Hf3Zr2S8Te2 [P-3m1], neutral Zr-on-Hf antisite (site 2 of 2), 45-atom cell
functional: OFR2
DOS within ~0.4 eV of EF: 0.248 states/eV per atom

La2PtGa [P21/m]
functional: HSE
DOS within ~0.4 eV of EF: 0.718 states/eV per atom

scheelite-type KRuO4, substitutional Cs on the K site, 1/4 substitution
functional: HSE
DOS within ~0.4 eV of EF: 0.004 states/eV per atom
net magnetic moment of the simulation cell (spin only): 4 μB
max. atomic spin moment ms: 0.446 μB

CaPd7 [Fm-3m], neutral vacant Pd site (next to 2 Ca and 10 Pd), calculated in a cell of 32 atoms
functional: BEEF-vdW
DOS within ~0.4 eV of EF: 1.225 states/eV per atom

Mn2AuC [R-3m], substitutional Li on the Au site, 14.3% Li-doped
functional: r²SCAN
DOS within ~0.4 eV of EF: 0.376 states/eV per atom
spin polarisation of the electronic states near the Fermi level: -45.83 %
net magnetic moment of the simulation cell (spin only): 39.38 μB
max. atomic spin moment ms: 2.965 μB

2H-NbS2 [P63/mmc], Y substituting for Nb, 1 in 8
functional: rev-vdW-DF2
remark: doubtful: the cells may differ in a second way, such as a distortion that only some of them made, so their differences needn't come from the stated change
DOS within ~0.4 eV of EF: 0.608 states/eV per atom

Ca8As5Se [I-4], substitutional Si on the As site (site 1 of 2), 1/10 substitution
functional: r²SCAN
DOS within ~0.4 eV of EF: 0.366 states/eV per atom

A15 Nb3Si [Pm-3n], substitutional Bi on the Si site, 25% Bi-doped
functional: GGA-PBEsol
DOS within ~0.4 eV of EF: 1.001 states/eV per atom

CsCl-type CaHg, substitutional Ag on the Hg site, 1/16 substitution
functional: r²SCAN
DOS within ~0.4 eV of EF: 0.564 states/eV per atom

In4Sn5 [I4/mmm], neutral vacant Sn site (next to 6 In and 6 Sn), calculated in a cell of 27 atoms
functional: HISS
DOS within ~0.4 eV of EF: 0.420 states/eV per atom

Mg4Bi3 [I-43d]
functional: HSE12s+SOC
DOS within ~0.4 eV of EF: 0.373 states/eV per atom

BaSrZn6In [P3m1]
functional: HSE
DOS within ~0.4 eV of EF: 0.421 states/eV per atom

TaMo3Se7Te [P3m1]
functional: DFT-LDA
DOS within ~0.4 eV of EF: 0.244 states/eV per atom

Nb3Mo2 [I4/mmm]
functional: rev-vdW-DF2
DOS within ~0.4 eV of EF: 0.825 states/eV per atom

Ta8NiB6 [Amm2], middle impurity pair
functional: r2SCAN+SOC
DOS within ~0.4 eV of EF: 0.475 states/eV per atom

BaSrMgGa2As4 [Cm]
functional: GGA-PBEsol
DOS within ~0.4 eV of EF: 0.183 states/eV per atom
energy of mixing ΔE_mix (reference states: Sr2MgGa2As4 and Ba2MgGa2As4, both in space group C2/m): 3.868 meV per atom

CoPdNi2 [P4/mmm]
functional: GGA-PBEsol
DOS within ~0.4 eV of EF: 1.192 states/eV per atom
spin polarisation of the electronic states near the Fermi level: -58.78 %
max. atomic spin moment ms: 1.815 μB

Ca2Pt4AgGa3 [P-4m2], neutral vacant Pt site (site 3 of 3), calculated in a cell of 40 atoms
functional: r²SCAN
DOS within ~0.4 eV of EF: 0.342 states/eV per atom

La4BiTe7 [P-4m2], neutral Bi on the Te site (site 4 of 5), calculated in a cell of 24 atoms
functional: HSE
remark: doubtful
DOS within ~0.4 eV of EF: 0.217 states/eV per atom

Mg5Pd [P31m], neutral vacant Mg site (next to 10 Mg and 2 Pd), calculated in a cell of 72 atoms
functional: HSE
DOS within ~0.4 eV of EF: 0.344 states/eV per atom

Ti8InPbSn2 [Imm2]
functional: GGA-PBEsol
DOS within ~0.4 eV of EF: 1.012 states/eV per atom
energy of mixing ΔE_mix (reference states: Ti4PbSn and Ti4InSn, both in space group P-6m2): -3.277 meV per atom

HfNi2Si2 [I4/mmm], substitutional Au on the Hf site, 1/5 substitution
functional: HSE
DOS within ~0.4 eV of EF: 0.333 states/eV per atom

ordered Ta0.2Nb0.8C [R-3m], neutral vacant C site (site 2 of 3), calculated in a cell of 40 atoms
functional: r²SCAN
DOS within ~0.4 eV of EF: 0.358 states/eV per atom

CaLaCo4 [F-43m]
functional: HSE
remark: doubtful: the cells may be in different spin or electronic states, so their differences needn't come from the stated change
DOS within ~0.4 eV of EF: 0.512 states/eV per atom
spin polarisation of the electronic states near the Fermi level: -26.61 %
max. atomic spin moment ms: 1.729 μB